When Mg_{B} in hexagonal BN (at the measured lattice, charge +1, spin 1, about C3v symmetry, nucleus: B with 3 N at 1.44 to 1.45 Å, 3.82 Å from the atom with the most spin, mean of 3 alike) is calculated with PBEsol on HSE06 geometries, the ¹¹B isotropic HFCC is -0.81 MHz, the b(¹¹B) (A∥ = a + 2b) is 0.24 MHz, the ¹¹B quadrupolar coupling constant CQ is 3.44 MHz and the spin-up minus spin-down electron count in the atom's Voronoi cell is -0.001 electrons.